[r2SCAN] delafossite CuAlO2 in R-3m, temperature: 300: four-phonon contribution to the total scattering rate of heat-carrying phonons at 300 K (BTE, r2SCAN) = 11 %, thermal-conductivity-weighted median phonon mean free path at 300 K from r2SCAN BTE calculations = 77.1 nm
[r2SCAN] intermetallic ZrAuGa in P-6m2: ρ(300 K) = 54.6 μΩ-cm
[r²SCAN, for one domain at 0 K] BiCd2O2(AsO4) in Cmc21: unsigned longitudinal piezoelectric modulus d in the c direction = 5.0 pC/N
[DD-RSH-CAM with spin-orbit coupling] CsMgSb (cesium magnesium antimonide) in P63/mmc: calculated Eg = 1.60 eV
[r2SCAN] Lu4(BO3)2(CO3)3 in C2/c: mean atomic volume = 12.1 Å3/atom
[r2SCAN] intermetallic RaAcIn2 in P4/mmm: ΔEf = -0.48 eV atom⁻¹
[PBE] LiZr2In3 in P4/mmm: total magnetic moment per atom = 0.00 Bohr magnetons per atom
[PBEsol] Ra4AuHg2Tl in R-3m: logarithmic average phonon frequency ω_log = 5.1 meV, defect-free London length λL = 58 nm, intrinsic coherence length ξ0 = 1343 nm, λ⟨ω²⟩ = 17 meV²
[r2SCAN] Nb3Cr3C (niobium chromium carbide) in Fd-3m: ΔEf = -0.11 eV atom⁻¹
[r²SCAN+rVV10] Na2AgBiBr6 (sodium silver bismuth bromide) in R3: total magnetic moment per atom = 0.00 Bohr magnetons per atom
[vdW-DF-cx] Tl3(OH)2Cl in Cm: total magnetic moment per atom = 0.00 Bohr magnetons per atom
[Boltzmann equation in r²SCAN] Cs2Na3TaO5 (cesium sodium tantalum oxide) in C2/c, temperature: 300: avg. lattice thermal conductivity (LTC) at 300 K with the r2SCAN meta-GGA = 1.12 W m-1 K-1, smallest principal value of the lattice thermal conductivity tensor at 300 K from the Boltzmann transport equation with r²SCAN = 0.75 W m-1 K-1, κL anisotropy (max/min) at 300 K from the r²SCAN phonon BTE = 2.16, average frequency-normalised phonon linewidth at 300 K (Boltzmann transport, r2SCAN) = 4.2 %, coherence fraction κC/(κP + κC) at 300 K from r2SCAN BTE calculations = 24 %
[r2SCAN] intermetallic La2NiAuSn2 in P3m1: ΔEf = -0.76 eV atom⁻¹
[PBEsol, harmonic] Th2HgTe in Fm-3m, element: Te: lowest non-acoustic phonon frequency at Γ using the PBEsol functional (negative values denote imaginary modes) = 90 cm-1, PBEsol maximum zone-center phonon frequency without the nonanalytic term = 113 cm-1, lowest cell-doubling zone-boundary phonon frequency from PBEsol (imaginary frequencies given as negative) = 24 cm-1, PBEsol frequency of the most unstable phonon mode (negative, or 0 if no mode is unstable) = 0 cm-1, ω_max (PBEsol phonons) = 125 cm-1, average phonon frequency (PBEsol) = 76 cm-1
[vdW-DF-cx] MgNH in P4/nmm: ΔEf = -0.65 eV atom⁻¹
[r2SCAN] ordered Cs0.5K0.5ClF in I4mm: ΔEf = -1.99 eV atom⁻¹